First-principles data

At the r2SCAN+rVV10 level, In2GeSe in I-42d, #122 shows a formation energy per atom of -0.3 eV per atom.